Computed values

AuScO2 (space group P63/mmc); r2SCAN; average QTAIM atomic volume of Au 21.6 Å³; average QTAIM atomic volume of Sc 8.4 Å³; average QTAIM atomic volume of O 12.6 Å³
Ca<sub>3</sub>Ag<sub>2</sub> (space group No. 127); r2SCAN; average QTAIM atomic volume of Ca 19.4 Å³; average QTAIM atomic volume of Ag 42.9 Å³
CsY(SeO<sub>3</sub>)Cl<sub>2</sub> (space group No. 14); r²SCAN+rVV10; average QTAIM atomic volume of Cs 38.2 Å³; average QTAIM atomic volume of Y 12.7 Å³; average QTAIM atomic volume of Se 18.5 Å³; average QTAIM atomic volume of Cl 35.9 Å³; average QTAIM atomic volume of O 15.5 Å³
CaNbF<sub>6</sub> (space group No. 2); r2SCAN; average QTAIM atomic volume of Ca 12.0 Å³; average QTAIM atomic volume of Nb 10.6 Å³; average QTAIM atomic volume of F 17.4 Å³